DFT results

Task: estimate the HSE06-D3(BJ) on r2SCAN+rVV10 geometries result for one CO molecule on free-standing monolayer h-BN with a four-atom hole (one N and its three neighbours) whose 6 rim atoms are replaced by O (at the transition state for passing through).
Answer: calculated gap between the filled and empty levels at Γ (in a periodic sheet of 68 atoms) 5.88 eV